Computed values

Q: What does mBJ give for Ag2CO3 in C2/m (remark: doubtful)?
A: The hole conductivity effective mass (directional harmonic mean) is 1.797 m_0.